Calculated properties

Task: estimate the RPBE on rescaled r2SCAN geometries result for an unsupported (111) film with a thickness of 0.67 nm, made of iridium in Fm-3m (3 atomic layers, 300 K, current along [1-21]) (remark: not checked against measurements).
Answer: ballistic conductance per unit width G/W 17.5 G₀/nm, ballistic conductance per unit cross-sectional area 2.02 ×10¹⁵ S/m², ballistic conductance per area normalized to the bulk value 1.02 and bulk-normalized conductivity (CRTA, same τ as bulk) 0.805